Simulation summary

[r2SCAN+rVV10] one monolayer of PbSnS2 in the SnS structure type, oriented with Sn,S above and Pb,S below, relaxed from a polar start (remark: not checked against measurements): effective charge of a metal atom over its polar displacement = 4.4 e